According to PBE, the (100) surface of Al2PAs in P-4m2 (9.9 Å film) has a mean nearest-neighbour (NN) spacing of 2.402 Å, a slab thickness d between the centres of the outermost atoms of 8.515 Å and a shortest nearest-neighbor distance of 2.344 Å.
At the rev-vdW-DF2 level, a sheet of Sn2BiNbO6 in R3 (2 layers) (remark: doubtful) shows an electron affinity (EA) of 3.3 eV.
In experiments on TiO2 (rutile, P42/mnm), the mean surface energy is 2.2 J/m² (anhydrous surface). At the PBE level, the (010) surface of TiO2 in Pnma (3.8 Å film) shows a surface energy per unit area of 0.3 J/m².
According to PBE, a neutral Ga vacancy in In2GaAlN4 in P3m1 (32-atom cell) has a net spin magnetization integrated over the cell of 2.966 μ_B and a maximum site-projected spin moment of 0.463 μ_B.
When AlN (P63mc) is measured, the ionisation energy is 9.5 eV (air-exposed epitaxial film, unchanged after sputter and anneal, synchrotron ARUPS). At the r2SCAN level, AlN(110) surface in F-43m, no. 216 (9.3 Å thick layer) shows a VBM depth below vacuum of 5.9 eV.
According to RPBE, zinc blende CuBr(110) surface (7.9 Å thick layer) (remark: doubtful: it includes the strain energy of another functional's geometry) has a surface energy per unit area of 0.0 J/m².
According to PBEsol, Ge3N4 in I-43d, no. 220 has a m_e* of 0.21 m0.
At the PBE level, D019 MoCo3(10-10) surface in P6_3/mmc, no. 194 (13.3 Å thick layer) shows a mean nearest-neighbour (NN) spacing of 2.467 Å, a slab thickness d between the centres of the outermost atoms of 11.55 Å and a shortest nearest-neighbor distance of 2.427 Å.
According to revPBE, a neutral W vacancy in tetragonal WSi2 in I4/mmm (under -2.4% of biaxial strain in the (001) plane, 27-atom cell, W-rich) (remark: doubtful: it includes the strain energy of another functional's geometry) has a formation energy of 2.8 eV.
At the PBE level, Bi2O2S(101) surface in I4/mmm, no. 139 (11.1 Å thick layer) shows a mean nearest-neighbour (NN) spacing of 2.331 Å, a slab thickness d between the centres of the outermost atoms of 9.784 Å and a shortest nearest-neighbor distance of 2.170 Å.
At the rSCAN level, Cl replacing S (next to 3 W) in NbWS4 in P-6m2, no. 187 (doped with 25% chlorine and biaxially strained by +3% in the (0001) plane) shows an electronic DOS in a window of about ±0.4 eV centered on the Fermi energy of 0.734 states/eV per atom.
At the PBE level, B2 RuSi(110) surface (8.3 Å thick layer) shows an electronic DOS in a window of about ±0.2 eV centered on the Fermi energy of 0.432 states/eV per atom.